Simulation summary

| compound | symmetry | case | functional | result |
|---|---|---|---|---|
| AlGaPt | R3̄m, rhombohedral | - | DFT (r2SCAN) | shear modulus G 27 GPa; modulus of elasticity 76 GPa |
| Ac₂LiNaO₂Te₂ | P4/nmm, tetragonal | - | r2SCAN+rVV10 | bulk modulus K 53 GPa |
| CdCuGeLiS₄ | I4̄, tetragonal | - | the study of doping limits (r2SCAN, against HSE06's band edges) | p-type pinning level E_pin − E_VBM 0.81 eV; n-type doping limit below the CBM 0.88 eV; lower of the n-type and p-type doping limits 0.81 eV |
| N₄ZnZr₆ | Cmcm, orthorhombic | (001) facet | RPA, on RPBE's structures | ΔE_ads of CO at the RPA level -2.59 eV |
| Cu5InSi2Se8 | P1 | - | r2SCANh | calculated energy band gap 0.7 eV |
| Co₃Ge₂Y | P6/mmm, hexagonal | - | DFT (r2SCAN) | magnetic moment 0.0 Bohr magnetons per atom |
| Ge₄InN₇Sr | P6₃mc, hexagonal | - | DD-RSH-CAM with spin-orbit coupling | calculated energy band gap 3.3 eV |
| Mg3Mn2O6 | C2/m | - | r2SCAN+U | shear modulus G 89 GPa; modulus of elasticity 216 GPa |